DFT results

Within HSE12s, the (11-20) face of CuNi3Ca2Si2 (P3m1) (4.0 Å slab) is found to have a calculated E_gap of 0.00 eV.
Within PBEsol, a (100) film of Mg4CuZn (about 13 Å thick) is found to have a calculated E_gap of 0.00 eV.
The (100) face of ThBa2Li2S5 (C2/m) (12.0 Å slab) was studied in HSEsol, where its calculated E_gap equals 2.78 eV.
Within MS1, the (11-20) face of AlAuHf (P-6m2) (4.4 Å slab) is found to have a calculated E_gap of 0.00 eV.
RuFe3P4 (C2) was studied in HSE06, where its calculated E_gap equals 0.00 eV.
Within HSE03+SOC, La2MgCa (P4/mmm) is found to have a calculated E_gap of 0.00 eV.
Within HISS+SOC, MgCd2Zn2S5 (Imm2) is found to have a calculated E_gap of 3.23 eV.
Within rev-vdW-DF2, Pt5PdTe6S6 (Cm) is found to have a calculated E_gap of 0.00 eV.
The (100) surface of HfTaC2 (P4/nmm) (8.0 Å film) was studied in HSE12s, where its calculated E_gap equals 0.00 eV.
A sheet of TiMoSe4 (Cm) (2 layers) was studied in HSE06+D3(BJ), where its calculated E_gap equals 0.00 eV.
Within BLYP, the (110) face of Ba4TeI4 (C2/m) (9.2 Å slab) is found to have a calculated E_gap of 0.17 eV.
Within MVS, CuYSrSTe2 (Cmcm) is found to have a calculated E_gap of 1.09 eV.